RPBE predicts that Al diffusion along the Σ7 (111) twist grain boundary in fcc Cu (remark: the same calculation in r2SCAN missed its lab check) has an energy of Al in the substitutional position above its ground-state configuration there of 0.00 eV and an E(Al_Cu + V_Cu pair) − E(most stable Al state there) of 0.54 eV.